Calculated properties

Crystal & Symmetry & Case & Method & Remark & Result \\
\hline
organosilicate glass (SiCOH) with one methyl group to three Si (modelled as Si30C10O55H30) & - & reaction Si-O + CH3OH → Si-OCH3 + H-O of one molecule with one Si-O bond, at one 1.63 Å bond picked for a low transition state, with the attacked Si bonded to 4 O, and the leaving O to 2 Si at an angle of 126° to the bond & transition-state theory on r2SCAN+rVV10 & not checked against measurements; the glass is a bond-switching model; no tunnelling or back reaction & log10 of the attempt frequency in s⁻¹ at 900 °C, including the zero-point energy factor 11.5 \\
amorphous mixed oxide of indium, gallium and zinc in the atomic proportions 3:2:1 & - & O atom (neighbours Ga at 1.81 Å (which has 4 O), Zn at 1.98 Å (5 O), In at 2.09 Å (5 O); 2.96 Å from the defect) at an O vacancy (charge +2; the missing O was bonded to 3 In and 1 Ga; nearest metals Ga at 2.1 Å, In at 2.3 Å, In at 2.4 Å, In at 2.8 Å and Zn at 2.9 Å), spectrum broadened by 1 eV, photon energies calibrated using the experimental ZnO peak & LAK with a full core hole on r2SCAN geometries & such values missed their lab check; a learned potential made the glass; includes a lasting rearrangement of the glass & oxygen K-edge photoabsorption onset (defined by σ reaching 0.25 Mb) 531.78 eV; centroid energy of the O K-edge absorption spectrum between 528 and 548 eV 538.69 eV; position of the 1st of 3 absorption peaks at the O K edge 534.7 eV; O K-edge XAS peak position (peak 2 of 3) 538.7 eV; position of the 3rd of 3 oxygen K-edge X-ray absorption peaks 545.9 eV \\
the aqueous cleavage of the Hf-O bond of Hf(OH)2F-OHf(OH)3 (a cluster model of HfO2) by H3PO4 & - & 3 further explicit waters, etchant at 1 mol/L, a path on which the metal first binds the new group & ωB97M-V/C-PCM//B3LYP-D4 & this method missed its lab check; includes the metal's uptake of water; the metal may hold too few waters; forms with a further bridge, which can be much lower, were left out & G$_{rel}$ of the reactant complex (RC) at 25 °C, with the infinitely separated reactants set to zero -138.3 kJ mol⁻¹; Gibbs free energy of the first transition state (Hf-O bond formation) relative to the separated reactants at 25 °C -143.4 kJ mol⁻¹; relative Gibbs energy of intermediate 1 (bond intact, new group other than H2O on the metal center, 25 °C, separated reactants = 0) -211.3 kJ mol⁻¹; TS2 free energy referenced to the free reactants (H-transfer step, T = 25 °C) -173.9 kJ mol⁻¹; Gibbs free energy of the second intermediate (bond intact, new non-water ligand on the metal) relative to the separated reactants at 25 °C -194.1 kJ mol⁻¹; ΔG(separated reactants → Hf-O cleavage TS3) at 25 °C -138.5 kJ mol⁻¹ \\
reaction Mo(CH2CHCH2)Cp(CO)2* → MoCp(CO)2* + CH2CHCH2* on Mo(321) precovered with 1.8 CH2CHCH2 per nm² & - & periodic surface cell of 1.67 square nanometres & harmonic transition-state theory on rev-vdW-DF2 & this method missed its lab check on clean surfaces' barriers; the barrier may be far too high, as the path may not begin at the reactant's lowest pose; the layer rearranges into a higher form than its reference, and a lower one may exist; the search may have missed a lower arrangement of the layer; the saddle is mainly another motion than the bond's breaking; may be too fast, as any rise to the separated fragments isn't counted & log10(s$_r$) at 300 °C, with s$_r$ the reactive sticking coefficient without blocking by the layer 0.0 \\
β-Si$_3$N$_4$(0001) surface terminated with 6.0 F and 6.0 NH per nm² & - & ligand transfer F* + HBr → Br* + HF, which hands Br to a top Si atom (originally bonded to 3 N and 1 F), in-plane supercell area: 1.50 nm2 & r2SCAN+rVV10 & - & Bader charge on the reacting Si atom in the transition state 3.06 e; Bader charge on the reacting F atom in the transition state -0.79 e; Bader charge on the reacting H atom in the transition state 0.64 e; Bader charge on the reacting Br atom in the transition state -0.58 e \\
N vacancy decorated with 2 H atoms in the interfacial region of SiO$_2$ on the polar faces of GaN & - & 1.3 Å from the SiO$_2$/Ga-face GaN(0001) interface (interface 1), on the GaN side & r2SCAN & one site in one model; the defect moves or rebonds away from this site; includes a wider rearrangement of the stack; its depth differs with its charge; not checked against measurements & total binding energy with respect to 2 isolated H atoms (positive = stable), with the charge state held at +1 5.56 eV; energy released on binding 2 free H atoms, E$_F$ = E$_{CBM}$ of GaN 5.30 eV \\
amorphous InGaO_x (In/Ga = 1/2) & - & O atom (bonded to 1 In and 2 Ga; 3.80 Å from the defect) at an O vacancy (charge 0; the missing O was bonded to 1 In and 2 Ga; nearest metals Ga at 1.5 Å, In at 1.5 Å, Ga at 2.5 Å, Ga at 3.3 Å and In at 3.4 Å) & r2SCAN & not checked against measurements; a learned potential made the glass; with the core hole its sign may differ & initial-state ΔBE(O 1s) vs. the O mean in the defect-free film 0.53 eV; initial-state contribution to the O 1s binding energy shift, referenced to the same atom with no defect present -0.03 eV \\
TiAl3 & I4/mmm & W migration by the vacancy mechanism, starting from W on Al's site and a vacancy of Al, whose lowest pair has W moved to Ti's site & optB86b-vdW on r2SCAN geometries & the same calculation in r2SCAN missed its lab check; a lower, disordered structure isn't counted; an upper bound & activation energy for diffusion with a frozen-in vacancy concentration 0.78 eV \\
zinc-blende GaAs & F-43m & As on Ga's site next to a vacancy of Ga, charge -2, spin 1/2, about Cs symmetry, nucleus: Ga with 4 As at 2.44 to 2.49 Å, 10.07 Å from the atom with the most spin & PBEsol on HSE06 geometries & rough, as it's sensitive to the k-mesh; the isotropic part lacks core polarization & A$_{iso}$(⁶⁹Ga) 43.9 MHz; Ga-69 dipolar hyperfine constant A$_{dip}$ (A∥ = A$_{iso}$ + 2A_dip) 2.10 MHz \\
amorphous InZnO_x (In/Zn = 5/1) & - & O atom (bonded to 3 In; 3.74 Å from the defect) at an O vacancy (charge +2; the missing O was bonded to 1 In and 2 Zn; nearest metals Zn at 2.0 Å, Zn at 2.1 Å, In at 2.3 Å, Zn at 3.2 Å and In at 3.6 Å) & r2SCAN & not checked against measurements; a learned potential made the glass; without the cell's charged background, about 0.2 eV higher per unit of positive charge; with the core hole its sign may differ & initial-state ΔBE(O 1s) vs. the O mean in the defect-free film -0.15 eV; initial-state contribution to the O 1s binding energy shift, referenced to the same atom with no defect present 0.30 eV \\
Cu-for-Mo substitution at the (114)[1$\bar{1}$0] symmetric tilt grain boundary in MoSi$_2$ with the C11b structure & - & one solute per 0.81 nm² of GB, occupying the most loosely packed Mo site & r2SCAN & not checked against measurements & E$_{seg}$ vs. substitutional solute in bulk MoSi$_2$ (E$_{seg}$ < 0: segregation favored) -1.88 eV \\
IrF$_6$ + Al(N(CH$_3$)$_2$)3 → Ir(N(CH$_3$)$_2$)F$_5$ + Al(N(CH$_3$)$_2$)2F (ligand exchange, gas phase) & - & - & ωB97X-D3(BJ) & - & length of the new aluminum–fluorine bond in the second reaction product 1.66 Å; Mayer bond order of the new Al-F bond in the second product 1.05; Hirshfeld charge on Al in the second product 0.64 e \\
nitrogen substituting for oxygen near the interface of amorphous Al$_2$O$_3$ on amorphous InGa$_3$Zn$_2$O$_8$ & - & 1.2 Å deep in the a-Al$_2$O$_3$ layer measured from interface 1, bonded to 2 Al and 1 Ga & r2SCAN & one site in one model; shallow levels aren't counted; a charge that is stable in HSE06 wasn't tried in r2SCAN & equilibrium trap charge state with E$_F$ at E$_v$ of a-InGa$_3$Zn$_2$O$_8$ 1 e; q(E$_F$ = E$_{CBM}$), a-InGa$_3$Zn$_2$O$_8$ -1 e \\
Ti2AlN & P63/mmc & Mn on Al's site & r2SCAN & not checked against measurements & Mn impurity formation energy, referenced to bulk Mn and bulk Al 0.96 eV \\
wurtzite AlN & P63mc & Hf on Al's site next to Ti on Al's site, charge +1, spin 1/2, about Cs symmetry & r2SCAN on HSE06 geometries & - & total spin population on the Al atoms 0.06 electrons; total spin population on the Hf atoms 0.05 electrons; total spin population on the N atoms 0.12 electrons; total spin population on the Ti atoms 0.78 electrons \\
amorphous GaZnO_x (Ga/Zn = 2/1) & - & Zn atom (with a share of the trapped electrons; neighbours O at 1.98, 2.05 and 2.15 Å; nearest metal Zn at 2.45 Å; 4.13 Å from the defect) at interstitial H (charge -1; as a hydroxyl; nearest metals Zn at 2.3 Å, Ga at 2.4 Å, Ga at 2.5 Å, Zn at 2.6 Å and Ga at 3.3 Å) & LAK ΔSCF on r2SCAN geometries & not checked against measurements; a learned potential made the glass; it may ionize in a larger cell; metals trap two of the electrons; without the cell's charged background, about 0.2 eV higher per unit of positive charge & ΔBE(Zn 2p) relative to the Zn mean in the defect-free film -0.46 eV \\